DFT results

| formula | symmetry | method | net spin moment [μB per atom] |
|---|---|---|---|
| CaRhSb | P2_13 | r²SCAN | 0.00 |
| CsTlCl4 | I41/a | r²SCAN | 0.00 |